Simulation summary

ZrGe2N4 (Pm) was studied in r2SCAN meta-GGA, where its formation enthalpy equals -0.7 eV atom⁻¹.
Within r2SCAN+rVV10, ZnSnO (Pm) is found to have a formation enthalpy of -0.9 eV atom⁻¹.